Computed values

* a-In-Zn-O (cation ratio In:Zn = 1:2), In atom (bonded to 5 O at 2.07 to 2.19 Å), defect-free, melt-quenched sample 3: LAK on r²SCAN geometries (remark: such values missed their lab check, which had only other elements; a learned potential made the glass) QCC C_Q for In-115 284 MHz
* amorphous In-Ga-Zn-O (In:Ga:Zn = 2:3:1), In atom (bonded to 6 O at 2.13 to 2.37 Å), defect-free, melt-quenched sample 8: r²SCAN with semicore states (remark: such values missed their lab check, which had only other elements; a learned potential made the glass) QCC C_Q for In-115 177 MHz
* a-In-Ga-O (cation ratio In:Ga = 3:1), In atom (bonded to 5 O; to 6 O without the defect; 2.43 Å from the defect) at interstitial H (charge -1; as a hydroxyl; nearest metals Ga at 2.3 Å, In at 2.4 Å, Ga at 2.6 Å, In at 2.6 Å and In at 3.4 Å): HSE06 on r²SCAN geometries (remark: such values missed their lab check, which had only other elements; a learned potential made the glass; it may ionize in a larger cell; metals trap two of the electrons, and in HSE06 such forms are almost never as stable as charge +1) QCC C_Q for In-115 328 MHz
* amorphous In-Ga-Zn-O (In:Ga:Zn = 10:1:1), In atom (bonded to 6 O; 2.73 Å from the defect) at interstitial H (charge +1; as a hydroxyl; nearest metals In at 2.5 Å, In at 2.6 Å, In at 2.6 Å, In at 2.7 Å and In at 3.2 Å): HSE06 on r²SCAN geometries (remark: such values missed their lab check, which had only other elements; a learned potential made the glass) QCC C_Q for In-115 -108 MHz
* amorphous In-Zn oxide (In:Zn = 1:1), In atom (bonded to 5 O; to 6 O without the defect; 2.52 Å from the defect) at an O vacancy (charge +2; the missing O was bonded to 4 In; nearest metals In at 2.3 Å, In at 2.5 Å, In at 2.7 Å, In at 2.8 Å and Zn at 3.1 Å): r2SCAN meta-GGA (remark: such values missed their lab check, which had only other elements; a learned potential made the glass; includes a lasting rearrangement of the glass; the sign means little, as η is near 1) QCC C_Q for In-115 -181 MHz, quadrupole asymmetry parameter η 0.96
* a-In-Zn-O (cation ratio In:Zn = 5:1), In atom (bonded to 5 O; 3.97 Å from the defect) (the lower in coupling of 2 such) at an O vacancy holding one H (charge +1; as H on metal; the missing O was bonded to 3 In and 1 Zn; nearest metals In at 1.8 Å, In at 2.0 Å, Zn at 2.2 Å, In at 2.4 Å and In at 3.4 Å): r2SCAN meta-GGA (remark: such values missed their lab check, which had only other elements; a learned potential made the glass; includes a lasting rearrangement of the glass) QCC C_Q for In-115 -191 MHz, quadrupole asymmetry parameter η 0.85
* amorphous In-Ga-Zn-O (In:Ga:Zn = 1:4:1), In atom (bonded to 5 O at 2.08 to 2.20 Å), defect-free, melt-quenched sample 3: r²SCAN with semicore states (remark: such values missed their lab check, which had only other elements; a learned potential made the glass) QCC C_Q for In-115 263 MHz
* a-In-Ga-O (cation ratio In:Ga = 2:1), In atom (bonded to 6 O at 2.06 to 2.39 Å), defect-free, melt-quenched sample 7: LAK on r²SCAN geometries (remark: such values missed their lab check, which had only other elements; a learned potential made the glass; the sign means little, as η is near 1) QCC C_Q for In-115 263 MHz